Relaxed structures from a DFT study of these cases:
- C on Si's site with added H near the interface of pseudomorphic Si0.75Ge0.25 on Si(001)
- C on Si's site near the interface of pseudomorphic Si0.75Ge0.25 on Si(001)

They can include metastable forms and reference structures, such as a clean host or a free molecule. Learned potentials proposed many of the starting structures, and made any amorphous part.

A periodic cell (CGe30HSi209, charge -1), relaxed in r2SCAN:
241
Lattice="12.174 0 0 0 12.174 0 0 0 32.9198" pbc="T T T"
Si 7.902 0.596 0.685
Si 11.549 1.852 0.69
Si 3.025 3.029 0.71
Si 6.668 4.283 0.687
Ge 10.332 5.472 0.711
Si 1.816 6.681 0.708
Si 5.455 7.92 0.704
Ge 9.108 9.132 0.71
Ge 0.615 10.307 0.69
Si 4.256 11.561 0.713
Ge 0.007 0.027 2.088
Si 3.654 1.214 2.082
Ge 7.305 2.443 2.083
Si 10.963 3.633 2.106
Si 2.403 4.85 2.063
Si 6.1 6.107 2.056
Si 9.746 7.309 2.118
Si 1.225 8.48 2.108
Si 4.851 9.736 2.087
Si 8.468 10.978 2.087
Ge 4.247 5.497 3.443
Si 7.909 6.711 3.439
Si 1.861 0.61 3.47
Si 5.467 1.798 3.464
Si 9.161 3.03 3.479
Si 0.601 4.274 3.463
Si 11.578 7.895 3.478
Si 3.037 9.136 3.47
Si 6.668 10.354 3.462
Ge 10.304 11.568 3.499
Si 6.092 0.006 4.844
Si 3.618 7.323 4.848
Si 7.301 8.521 4.794
Si 10.979 9.713 4.834
Si 2.47 10.977 4.831
Si 9.727 1.246 4.898
Ge 1.217 2.437 4.874
Ge 4.875 3.629 4.882
Ge 8.537 4.881 4.856
Si 0.01 6.08 4.86
Si 7.895 0.644 6.229
Si 1.83 6.686 6.232
Ge 5.489 7.893 6.212
Ge 9.143 9.085 6.209
Ge 0.627 10.37 6.232
Si 4.268 11.619 6.21
Si 11.545 1.826 6.277
Si 3.039 3.052 6.292
Si 6.715 4.258 6.268
Si 10.39 5.468 6.256
Si 3.671 1.231 7.632
Si 7.318 2.446 7.628
Si 10.974 3.654 7.643
Si 2.444 4.883 7.633
Si 6.097 6.063 7.629
Si 9.739 7.255 7.624
Si 1.225 8.504 7.594
Ge 4.899 9.795 7.613
Ge 8.554 10.983 7.622
Si 0.016 0.032 7.656
Si 1.852 0.634 9.007
Si 5.495 1.863 8.992
Si 9.146 3.035 9.003
Si 0.629 4.271 9.01
Si 4.282 5.458 8.994
Si 7.924 6.657 8.981
Ge 11.572 7.921 9.012
Ge 3.024 9.149 9.013
Si 6.732 10.368 9.016
Si 10.391 11.582 9.037
Ge 6.149 0.044 10.396
Si 9.753 1.222 10.385
Si 1.271 2.461 10.373
Si 4.895 3.663 10.388
Si 8.519 4.852 10.358
Si 0.048 6.082 10.396
Ge 3.686 7.277 10.423
Ge 7.344 8.513 10.384
Si 10.976 9.768 10.422
Si 2.409 10.991 10.394
Si 7.98 0.647 11.82
Ge 11.608 1.808 11.766
Si 3.071 3.077 11.758
Si 6.728 4.264 11.756
Ge 10.346 5.518 11.75
Si 1.832 6.681 11.804
Si 5.535 7.88 11.804
Si 9.164 9.167 11.795
Si 0.631 10.35 11.782
Ge 4.262 11.583 11.782
Si 3.652 1.269 13.137
Si 1.267 8.533 13.137
Si 7.363 2.487 13.162
Ge 10.981 3.674 13.199
Si 2.471 4.874 13.165
Si 6.151 6.067 13.159
Si 9.733 7.347 13.162
Ge 4.941 9.716 13.203
Si 8.561 10.979 13.175
Si 0.035 12.142 13.178
Si 1.869 0.612 14.496
Ge 5.506 1.844 14.535
Si 0.666 4.278 14.55
Si 4.319 5.475 14.505
Ge 11.587 7.956 14.535
Si 3.064 9.118 14.542
Si 10.381 11.557 14.545
Si 9.131 3.119 14.594
Si 7.948 6.712 14.556
Si 6.793 10.345 14.602
Ge 9.742 1.233 15.923
Ge 1.246 2.424 15.93
Si 4.895 3.692 15.933
Si 3.739 7.296 15.863
Si 2.493 10.988 15.855
Si 6.12 12.165 15.929
Si 8.572 4.949 15.991
Ge 0.042 6.09 15.97
Si 7.413 8.512 15.979
Si 10.981 9.775 15.96
Si 1.96 6.71 17.242
Si 0.687 10.417 17.211
Si 7.906 0.599 17.315
Si 11.573 1.826 17.332
Si 3.083 3.077 17.313
Si 6.717 4.287 17.296
Si 5.528 7.923 17.268
Si 4.284 11.576 17.268
Si 10.375 5.564 17.428
Si 9.242 9.079 17.406
Si 1.442 8.611 18.469
Si 3.66 1.224 18.643
Si 4.933 9.761 18.626
Si 7.303 2.439 18.652
Si 10.948 3.653 18.668
Si 2.418 4.897 18.663
Si 6.071 6.094 18.654
Si 8.553 10.949 18.655
Si 0.012 12.152 18.654
Si 9.868 7.346 18.985
H 0.258 8.204 19.317
Si 1.811 0.657 20.004
Si 5.474 1.828 20.013
Si 9.132 2.991 20.026
Si 0.536 4.408 20.021
Si 4.239 5.495 20.015
Si 7.885 6.67 20.033
Si 3.116 9.184 19.972
Si 6.731 10.341 20.011
Si 10.399 11.409 20.021
C 10.993 7.722 20.433
Si 1.162 2.514 21.345
Si 11.902 6.318 21.273
Si 10.882 9.391 21.271
Si 2.399 10.965 21.345
Si 9.747 1.116 21.352
Si 4.835 3.655 21.367
Si 8.483 4.825 21.384
Si 3.593 7.329 21.351
Si 7.26 8.495 21.388
Si 6.072 12.16 21.362
Si 1.685 6.741 22.622
Si 0.529 10.245 22.617
Si 7.897 0.584 22.724
Si 11.539 1.808 22.71
Si 2.996 3.055 22.713
Si 6.654 4.241 22.735
Si 10.296 5.452 22.742
Si 5.417 7.91 22.726
Si 9.081 9.107 22.745
Si 4.224 11.562 22.713
Si 2.344 4.907 24.012
Si 12.128 12.104 24.006
Si 3.609 1.216 24.067
Si 7.273 2.411 24.082
Si 10.913 3.621 24.086
Si 6.041 6.081 24.081
Si 9.682 7.277 24.098
Si 1.184 8.518 24.073
Si 4.828 9.739 24.085
Si 8.48 10.939 24.098
Si 1.773 0.57 25.397
Si 5.437 1.811 25.434
Si 9.091 3.023 25.449
Si 0.569 4.252 25.424
Si 4.185 5.482 25.402
Si 11.525 7.9 25.433
Si 3.003 9.126 25.439
Si 10.32 11.552 25.429
Si 7.864 6.681 25.457
Si 6.652 10.34 25.451
Si 9.711 1.2 26.802
Si 1.182 2.412 26.768
Si 4.818 3.652 26.771
Si 8.481 4.852 26.807
Si 12.139 6.077 26.795
Si 3.615 7.298 26.792
Si 7.267 8.513 26.809
Si 10.927 9.729 26.796
Si 2.4 10.952 26.795
Si 6.045 12.166 26.807
Si 3.008 3.025 28.142
Si 7.88 0.595 28.16
Si 11.54 1.822 28.155
Si 6.645 4.249 28.152
Si 10.314 5.466 28.159
Si 1.794 6.688 28.156
Si 5.441 7.9 28.159
Si 9.101 9.126 28.162
Si 0.579 10.341 28.158
Si 4.221 11.559 28.166
Si 3.625 1.216 29.525
Si 7.268 2.425 29.518
Si 10.934 3.646 29.526
Si 2.41 4.858 29.51
Si 6.051 6.075 29.521
Si 9.71 7.295 29.518
Si 1.196 8.517 29.52
Si 4.842 9.728 29.517
Si 8.495 10.951 29.528
Si 12.155 12.172 29.518
Si 1.804 0.605 30.889
Si 5.451 1.819 30.895
Si 9.099 3.035 30.88
Si 0.594 4.258 30.884
Si 4.229 5.468 30.888
Si 7.88 6.689 30.876
Si 11.541 7.903 30.873
Si 3.028 9.118 30.886
Si 6.667 10.341 30.883
Si 10.33 11.57 30.88
Si 8.481 4.862 32.233
Si 0.005 6.093 32.241
Si 7.259 8.509 32.239
Si 10.938 9.733 32.217
Si 2.456 10.957 32.237
Si 9.725 1.217 32.253
Si 1.204 2.435 32.252
Si 4.842 3.648 32.26
Si 3.632 7.296 32.261
Si 6.07 12.166 32.255

A periodic cell (CGe30HSi209, net moment 1 μB), relaxed in r2SCAN:
241
Lattice="12.174 0 0 0 12.174 0 0 0 32.9198" pbc="T T T"
Si 7.917 0.604 0.687
Si 11.566 1.858 0.69
Si 3.041 3.037 0.709
Si 6.683 4.291 0.689
Ge 10.347 5.479 0.714
Si 1.833 6.689 0.707
Si 5.473 7.93 0.701
Ge 9.124 9.14 0.713
Ge 0.632 10.315 0.689
Si 4.272 11.57 0.712
Ge 0.014 0.03 2.09
Si 3.66 1.22 2.083
Ge 7.311 2.447 2.086
Si 10.97 3.636 2.107
Si 2.409 4.855 2.064
Si 6.108 6.114 2.057
Si 9.752 7.313 2.121
Si 1.232 8.485 2.109
Si 4.858 9.742 2.087
Si 8.474 10.983 2.09
Ge 4.251 5.502 3.444
Si 7.912 6.715 3.443
Si 1.863 0.616 3.473
Si 5.47 1.802 3.467
Si 9.163 3.033 3.482
Si 0.604 4.28 3.465
Si 11.582 7.9 3.481
Si 3.041 9.141 3.471
Si 6.671 10.357 3.466
Ge 10.308 11.573 3.502
Si 6.087 0.007 4.848
Si 7.295 8.52 4.8
Si 10.973 9.714 4.838
Si 2.466 10.979 4.833
Si 9.72 1.248 4.903
Ge 1.209 2.439 4.879
Ge 4.868 3.631 4.885
Ge 8.531 4.881 4.862
Si 0.004 6.082 4.865
Si 3.612 7.324 4.85
Si 7.886 0.645 6.235
Si 1.822 6.688 6.236
Ge 5.479 7.889 6.219
Ge 9.133 9.086 6.214
Ge 0.619 10.372 6.234
Si 4.26 11.62 6.214
Si 11.533 1.831 6.284
Si 3.029 3.054 6.296
Si 6.705 4.257 6.275
Si 10.38 5.469 6.263
Si 3.654 1.229 7.636
Si 7.3 2.443 7.637
Si 2.426 4.882 7.64
Si 6.076 6.055 7.641
Si 9.719 7.253 7.632
Si 1.208 8.503 7.597
Ge 4.881 9.792 7.616
Ge 8.535 10.98 7.629
Si -0.001 0.031 7.658
Si 10.952 3.655 7.655
Si 1.832 0.632 9.011
Si 5.473 1.858 9.002
Si 9.118 3.038 9.018
Si 0.609 4.27 9.018
Si 4.257 5.447 9.011
Si 7.899 6.655 8.993
Ge 11.552 7.919 9.016
Ge 3.005 9.147 9.017
Si 6.708 10.364 9.023
Si 10.372 11.58 9.039
Ge 6.114 0.035 10.406
Si 9.727 1.216 10.388
Si 1.246 2.457 10.38
Si 4.859 3.645 10.411
Si 8.475 4.852 10.381
Si 0.019 6.08 10.402
Ge 3.655 7.273 10.43
Ge 7.307 8.508 10.397
Si 10.948 9.765 10.426
Si 2.38 10.987 10.398
Si 7.949 0.644 11.818
Ge 11.583 1.801 11.767
Si 3.036 3.047 11.789
Si 6.674 4.268 11.788
Ge 10.313 5.516 11.756
Si 1.802 6.677 11.812
Si 5.493 7.878 11.822
Si 9.131 9.165 11.797
Si 0.603 10.343 11.787
Ge 4.223 11.574 11.796
Si 1.229 8.526 13.149
Si 3.596 1.228 13.185
Si 7.325 2.475 13.166
Ge 10.947 3.665 13.197
Si 2.44 4.867 13.171
Si 6.077 6.074 13.202
Si 9.69 7.345 13.164
Ge 4.881 9.707 13.226
Si 8.52 10.975 13.173
Si 0.002 12.135 13.181
Ge 5.471 1.832 14.542
Si 0.64 4.256 14.537
Ge 11.543 7.954 14.538
Si 10.344 11.56 14.532
Si 1.81 0.545 14.561
Si 9.096 3.111 14.588
Si 4.232 5.493 14.574
Si 7.9 6.712 14.559
Si 3.005 9.106 14.585
Si 6.742 10.351 14.595
Ge 9.706 1.227 15.919
Ge 1.226 2.415 15.928
Si 4.877 3.686 15.934
Ge 0.016 6.071 15.941
Si 10.935 9.786 15.949
Si 6.066 12.151 15.941
Si 8.536 4.942 15.978
Si 3.61 7.311 15.972
Si 7.332 8.515 15.963
Si 2.386 10.903 15.968
Si 7.865 0.601 17.31
Si 11.55 1.824 17.312
Si 3.081 3.046 17.298
Si 6.698 4.29 17.297
Si 5.469 7.921 17.288
Si 9.168 9.117 17.347
Si 4.229 11.545 17.288
Si 10.36 5.546 17.384
Si 1.788 6.722 17.387
Si 0.565 10.279 17.371
Si 3.647 1.211 18.649
Si 7.29 2.445 18.649
Si 10.941 3.65 18.65
Si 2.45 4.856 18.653
Si 6.127 6.12 18.66
Si 4.794 9.716 18.655
Si 8.481 10.948 18.653
Si 12.149 12.166 18.65
Si 9.966 7.425 18.837
Si 0.947 8.41 18.881
Si 1.802 0.633 20.001
Si 5.469 1.83 20.01
Si 9.13 3.015 20.008
Si 0.58 4.295 19.982
Si 4.272 5.51 20.02
Si 7.995 6.727 20.008
C 11.482 7.994 19.973
Si 2.938 9.119 20.027
Si 6.648 10.325 20.01
Si 10.345 11.485 19.997
H 1.408 6.806 20.084
Si 0.129 6.455 20.989
Si 11.008 9.504 21.156
Si 9.751 1.167 21.355
Si 1.194 2.476 21.362
Si 4.878 3.67 21.361
Si 8.559 4.873 21.354
Si 3.653 7.334 21.394
Si 7.307 8.516 21.372
Si 2.428 10.981 21.366
Si 6.082 12.171 21.362
Si 10.436 5.544 22.612
Si 0.572 10.287 22.636
Si 7.919 0.597 22.714
Si 11.562 1.82 22.715
Si 3.038 3.063 22.713
Si 6.716 4.268 22.717
Si 1.793 6.751 22.716
Si 5.489 7.921 22.731
Si 9.189 9.103 22.651
Si 4.258 11.575 22.724
Si 10.983 3.7 24.014
Si 9.766 7.297 24.043
Si 8.565 10.935 24.037
Si 12.157 12.132 24.026
Si 3.649 1.232 24.072
Si 7.317 2.435 24.067
Si 2.399 4.892 24.053
Si 6.096 6.09 24.078
Si 1.221 8.55 24.092
Si 4.879 9.749 24.081
Si 1.814 0.588 25.403
Si 5.482 1.832 25.428
Si 9.151 3.073 25.401
Si 0.604 4.262 25.433
Si 4.246 5.49 25.415
Si 7.933 6.693 25.423
Si 11.565 7.922 25.435
Si 3.054 9.146 25.444
Si 6.728 10.344 25.412
Si 10.356 11.566 25.428
Si 6.106 0 26.778
Si 9.755 1.238 26.772
Si 1.212 2.422 26.775
Si 4.865 3.661 26.78
Si 8.53 4.872 26.79
Si 0.001 6.092 26.795
Si 3.655 7.31 26.791
Si 7.323 8.523 26.786
Si 10.959 9.745 26.799
Si 2.443 10.969 26.798
Si 7.924 0.625 28.141
Si 3.042 3.039 28.142
Si 6.692 4.266 28.147
Si 5.489 7.913 28.144
Si 11.571 1.831 28.156
Si 10.35 5.48 28.159
Si 1.83 6.7 28.155
Si 9.136 9.139 28.162
Si 0.617 10.353 28.156
Si 4.276 11.573 28.15
Si 0.008 0.005 29.517
Si 3.662 1.224 29.516
Si 7.303 2.439 29.514
Si 10.961 3.656 29.526
Si 2.438 4.869 29.51
Si 6.085 6.089 29.514
Si 9.738 7.306 29.519
Si 1.226 8.527 29.52
Si 4.88 9.739 29.507
Si 8.527 10.973 29.515
Si 1.835 0.613 30.881
Si 5.48 1.834 30.891
Si 9.127 3.045 30.882
Si 0.62 4.267 30.883
Si 4.259 5.481 30.884
Si 7.906 6.701 30.877
Si 11.568 7.912 30.873
Si 3.061 9.129 30.878
Si 6.697 10.359 30.875
Si 10.355 11.578 30.879
Si 1.225 2.439 32.249
Si 8.498 4.87 32.234
Si 0.023 6.1 32.242
Si 7.28 8.523 32.235
Si 10.956 9.74 32.218
Si 2.477 10.964 32.234
Si 6.089 0.003 32.252
Si 9.744 1.223 32.254
Si 4.861 3.659 32.258
Si 3.653 7.306 32.258

A periodic cell (CGe30HSi209, net moment 1 μB), relaxed in r2SCAN:
241
Lattice="12.174 0 0 0 12.174 0 0 0 32.9198" pbc="T T T"
Si 7.922 0.603 0.689
Si 11.573 1.856 0.692
Si 3.046 3.035 0.71
Si 6.688 4.29 0.69
Ge 10.352 5.478 0.715
Si 1.837 6.688 0.708
Si 5.479 7.931 0.705
Ge 9.129 9.139 0.715
Ge 0.636 10.313 0.691
Si 4.276 11.569 0.714
Ge 0.016 0.027 2.09
Si 3.662 1.218 2.082
Ge 7.313 2.446 2.085
Si 10.973 3.634 2.107
Si 2.411 4.852 2.063
Si 6.11 6.111 2.056
Si 9.754 7.311 2.121
Si 1.233 8.482 2.109
Si 4.861 9.741 2.089
Si 8.476 10.98 2.09
Ge 4.252 5.498 3.441
Si 7.913 6.711 3.442
Si 1.865 0.612 3.471
Si 5.471 1.799 3.465
Si 9.165 3.031 3.48
Si 0.605 4.276 3.463
Si 11.582 7.896 3.479
Si 3.042 9.137 3.469
Si 6.673 10.354 3.466
Ge 10.309 11.57 3.5
Si 6.086 0.003 4.845
Si 3.61 7.318 4.845
Si 7.293 8.515 4.797
Si 10.971 9.71 4.834
Si 2.463 10.974 4.829
Si 9.717 1.244 4.898
Ge 1.207 2.435 4.874
Ge 4.867 3.626 4.881
Ge 8.53 4.878 4.859
Si 0.001 6.077 4.861
Si 7.883 0.64 6.231
Si 1.819 6.681 6.23
Ge 5.475 7.88 6.212
Ge 9.131 9.08 6.21
Ge 0.616 10.367 6.228
Si 4.257 11.613 6.207
Si 11.529 1.827 6.277
Si 3.027 3.048 6.289
Si 6.703 4.251 6.27
Si 10.378 5.465 6.258
Si 12.165 0.027 7.648
Si 3.648 1.222 7.626
Si 7.295 2.437 7.63
Si 10.948 3.65 7.649
Si 2.42 4.874 7.63
Si 6.07 6.048 7.635
Si 9.713 7.247 7.627
Si 1.2 8.497 7.588
Ge 4.873 9.781 7.605
Ge 8.53 10.973 7.622
Si 1.823 0.628 8.997
Si 5.466 1.849 8.991
Si 9.114 3.031 9.01
Si 0.605 4.263 9.011
Si 4.249 5.438 9.001
Si 7.893 6.647 8.984
Ge 11.546 7.913 9.009
Ge 2.996 9.14 9.005
Si 6.699 10.349 9.008
Si 10.367 11.574 9.03
Ge 6.101 0.018 10.384
Si 9.721 1.209 10.378
Si 1.241 2.449 10.372
Si 4.847 3.634 10.398
Si 8.467 4.843 10.37
Si 0.013 6.073 10.392
Ge 3.642 7.264 10.414
Ge 7.298 8.499 10.387
Si 10.94 9.758 10.417
Si 2.362 10.981 10.379
Ge 10.307 5.504 11.743
Si 7.936 0.619 11.79
Ge 11.58 1.791 11.759
Si 3.027 3.04 11.784
Si 6.661 4.257 11.769
Si 1.794 6.668 11.802
Si 5.477 7.871 11.803
Si 9.123 9.156 11.784
Si 0.593 10.336 11.777
Ge 4.201 11.573 11.769
Si 7.299 2.443 13.125
Si 9.682 7.333 13.146
Si 1.219 8.518 13.136
Si 3.586 1.216 13.176
Ge 10.941 3.655 13.184
Si 2.43 4.86 13.164
Si 6.055 6.064 13.179
Ge 4.85 9.707 13.19
Si 8.514 10.966 13.161
Si 12.17 12.125 13.176
Ge 5.459 1.826 14.531
Si 9.072 3.057 14.53
Si 0.632 4.253 14.534
Si 7.884 6.697 14.523
Ge 11.536 7.938 14.522
Si 6.704 10.359 14.544
Si 10.34 11.547 14.53
Si 1.802 0.537 14.56
Si 4.221 5.49 14.568
Si 2.994 9.099 14.57
Ge 9.706 1.218 15.913
Ge 1.217 2.409 15.924
Si 4.854 3.676 15.926
Si 8.481 4.873 15.89
Ge -0.001 6.066 15.941
Si 7.274 8.517 15.886
Si 10.928 9.761 15.939
Si 6.069 12.149 15.926
Si 3.587 7.31 15.966
Si 2.389 10.892 15.964
Si 7.872 0.585 17.307
Si 11.546 1.829 17.316
Si 3.062 3.05 17.303
Si 6.684 4.264 17.279
Si 10.297 5.44 17.27
Si 5.461 7.915 17.268
Si 9.092 9.127 17.257
Si 4.238 11.552 17.279
Si 1.775 6.728 17.395
Si 0.554 10.292 17.368
Si 9.613 7.258 18.548
Si 3.657 1.216 18.647
Si 7.298 2.433 18.644
Si 6.061 6.087 18.632
Si 4.89 9.746 18.636
Si 8.524 10.936 18.649
Si -0.001 0.006 18.655
Si 10.94 3.659 18.657
Si 2.432 4.868 18.659
Si 1.099 8.494 18.862
Si 1.819 0.656 20.012
Si 5.481 1.826 20.011
Si 9.138 2.999 20.011
Si 0.57 4.376 20
Si 4.253 5.489 20.016
Si 7.89 6.673 19.997
Si 3.07 9.164 19.993
Si 6.708 10.336 20.012
Si 10.39 11.457 19.999
C 0.061 8.142 20.502
H 0.916 8.427 21.139
Si 0.023 6.328 21.276
Si 11.117 9.568 21.279
Si 9.771 1.148 21.357
Si 1.202 2.515 21.357
Si 4.88 3.661 21.366
Si 8.537 4.855 21.354
Si 3.664 7.327 21.373
Si 7.325 8.505 21.363
Si 2.445 10.992 21.372
Si 6.104 12.172 21.366
Si 10.386 5.562 22.642
Si 9.215 9.086 22.649
Si 7.937 0.598 22.72
Si 11.575 1.843 22.713
Si 3.051 3.058 22.722
Si 6.714 4.261 22.723
Si 1.849 6.684 22.747
Si 5.5 7.915 22.728
Si 0.615 10.39 22.746
Si 4.279 11.575 22.728
Si 10.986 3.71 24.023
Si 8.585 10.93 24.032
Si 0.02 0.038 24.098
Si 3.67 1.23 24.08
Si 7.331 2.434 24.075
Si 2.462 4.869 24.102
Si 6.107 6.087 24.086
Si 9.755 7.307 24.084
Si 1.244 8.54 24.087
Si 4.894 9.745 24.082
Si 5.502 1.833 25.437
Si 9.164 3.077 25.409
Si 0.62 4.271 25.436
Si 7.932 6.699 25.444
Si 11.586 7.924 25.44
Si 3.069 9.141 25.448
Si 6.745 10.341 25.413
Si 10.367 11.575 25.437
Si 1.852 0.625 25.451
Si 4.287 5.484 25.453
Si 9.759 1.242 26.783
Si 1.231 2.45 26.806
Si 4.892 3.654 26.806
Si 8.539 4.873 26.802
Si 0.014 6.096 26.803
Si 3.671 7.312 26.806
Si 7.326 8.527 26.8
Si 10.976 9.749 26.802
Si 2.457 10.967 26.805
Si 6.119 12.171 26.781
Si 7.931 0.625 28.149
Si 11.58 1.834 28.163
Si 3.062 3.054 28.164
Si 6.713 4.263 28.167
Si 10.362 5.481 28.164
Si 1.843 6.703 28.164
Si 5.498 7.919 28.16
Si 9.149 9.14 28.164
Si 0.629 10.356 28.163
Si 4.289 11.57 28.156
Si 0.017 0.007 29.523
Si 3.671 1.224 29.522
Si 7.314 2.436 29.529
Si 10.969 3.658 29.532
Si 2.451 4.879 29.526
Si 6.096 6.09 29.524
Si 9.748 7.308 29.522
Si 1.234 8.53 29.526
Si 4.889 9.742 29.519
Si 8.537 10.973 29.519
Si 1.844 0.613 30.886
Si 5.487 1.832 30.897
Si 9.138 3.044 30.89
Si 0.628 4.268 30.888
Si 4.271 5.486 30.896
Si 7.917 6.702 30.882
Si 11.576 7.913 30.876
Si 3.067 9.131 30.885
Si 6.708 10.359 30.882
Si 10.364 11.579 30.882
Si 8.505 4.87 32.237
Si 0.027 6.1 32.245
Si 7.286 8.523 32.239
Si 10.961 9.739 32.22
Si 2.481 10.964 32.238
Si 6.095 0.002 32.257
Si 9.752 1.221 32.259
Si 1.231 2.439 32.251
Si 4.867 3.658 32.262
Si 3.66 7.309 32.265
